{"compound": "α-aluminium oxide", "space_group": "R-3c, rhombohedral", "system": "Zr(Al), μ_tot(q = 0) = 1 μB, μ_tot(q = -1) = 2 μB", "method": "HSE", "ΔQ (0/-1) [amu^½ Å]": 1.22, "maximum atomic displacement between charge states 0 and -1 [Å]": 0.09}
{"compound": "BN", "space_group": "F-43m", "system": "Mn on B's site, net spin 2 μB at charge +2 and 1 μB at charge +1", "method": "HISS", "ΔQ (+2/+1) [amu^½ Å]": 0.40, "maximum atomic displacement between charge states +2 and +1 [Å]": 0.03}
{"compound": "hafnium dioxide", "space_group": "Pca2_1, orthorhombic", "system": "C(O), O site in a shell of 4 Hf, mean radius 2.18 Å, charge states +5 and +4 with net moments of 1 μB and 0 μB respectively", "method": "HISS", "remark": "it has rearranged away from the named sites; one charge is never the lowest (negative U); an unsure charge correction; a lower structure may be missing", "ΔQ (+5/+4) [amu^½ Å]": 2.53, "maximum atomic displacement between charge states +5 and +4 [Å]": 0.21}
{"compound": "interstitial O near the interface of amorphous Al2O3 on amorphous SiO2", "system": "5.5 Å into the amorphous SiO2 from interface 1, bonded to 2 Si at charge +1, bonded to 2 Si at charge -2", "method": "HSE", "remark": "one site in one model; includes a wider rearrangement of the stack; the defect moves or rebonds away from this site; not converged with the cell's size; its depth differs with its charge; this method missed its lab check; includes rebonding", "ΔQ (0/-2) [amu^½ Å]": 30.1}
{"compound": "anatase titanium(IV) oxide", "system": "Mn(Ti), μ_tot(q = +1) = 2 μB, μ_tot(q = 0) = 3 μB", "method": "r²SCAN", "remark": "the same atoms are lower as another defect; the spin is unsure; may be a broken-symmetry spin state", "ΔQ (+1/0) [amu^½ Å]": 2.00, "maximum atomic displacement between charge states +1 and 0 [Å]": 0.20}
{"compound": "4H-carborundum", "space_group": "P6_3mc, hexagonal", "system": "Vac(C)–N(C) pair, one C(h) and one C(k) site, total magnetic moment 0 μB in charge state +1 and 1 μB in charge state 0, metastable configuration for charge 0", "method": "r²SCAN", "ΔQ (+1/0) [amu^½ Å]": 2.40, "maximum atomic displacement between charge states +1 and 0 [Å]": 0.30}
{"compound": "O_i near the interfaces of the HfO2/SiO2/Si(110) stack", "system": "2.3 Å into the amorphous HfO2 from interface 3, the second interface of SiO2 with HfO2, bonded to 3 Hf + 1 O at charge 0, bonded to 2 Hf at charge -2", "method": "HSE", "remark": "one site in one model; one charge is only metastable; not converged with the cell's size; this method missed its lab check; includes rebonding", "ΔQ (0/-2) [amu^½ Å]": 16.4}
{"compound": "gallium mononitride", "system": "In(Ga)–Fe(Ga) pair, μ_tot(q = +1) = 4 μB, μ_tot(q = 0) = 5 μB", "method": "r²SCAN", "ΔQ (+1/0) [amu^½ Å]": 1.02, "maximum atomic displacement between charge states +1 and 0 [Å]": 0.08}